First-principles data

compound & space group & theory & atomic volume [A^3/atom] \\
\hline
Sr2ZnNi3Si4N2 & C222 & r2SCAN meta-GGA & 15.0 \\